Computed values

C vacancy near the interface of nitridated SiO2 with the polar faces of 4H-SiC, 6.4 Å into the 4H-SiC from interface 1, the Si face, (0001), of 4H-SiC against nitrided SiO2, at a site bonded to 4 Si | HSE06 (remark: one site in one model; this method missed its lab check) | effective electron correlation energy, U_eff, of the defect in charge state +1: 0.07 eV | effective electron correlation energy, U_eff, of the defect in charge state 0: 1.23 eV | effective electron correlation energy, U_eff, of the defect in charge state -1: 0.12 eV